DFT results

Ce₂CuMnS₅ (No. 36) | r2SCAN | mean net atomic charge of Ce from Bader analysis: 1.91 e | mean net atomic charge of Cu from Bader analysis: 0.55 e | mean net atomic charge of Mn from Bader analysis: 1.28 e | mean net atomic charge of S from Bader analysis: -1.13 e
LaPt3Cu2 (P6/mmm) | r2SCAN (remark: metallic, and in good metals electrons carry most of the heat) | ratio of bulk modulus to shear modulus: 2.35 | longitudinal sound velocity v_L: 4.39 km s⁻¹ | shear wave velocity: 2.28 km s⁻¹ | mean sound velocity v_m: 2.56 km s⁻¹ | Debye characteristic temperature: 294 K | minimum phonon thermal conductivity: 0.74 W/m·K
Cu₂GaAlSe₂S₂ (No. 5) | r²SCAN shifted to the HSE06 gap | calculated absorption onset energy minus bandgap: 0.10 eV | optical absorption edge at 10 μm⁻¹ (direct transitions only): 3.19 eV | direct-transition absorption coefficient α(589 nm): 0.00 per μm | ideal solar cell efficiency for a 0.5 μm thick absorber with direct absorption only: 16.3 %
Sr₅Rh₂Bi (No. 140) | r2SCAN | CIE L*: 69 | redness (a*): 2 | b* value: -3 | C*: 4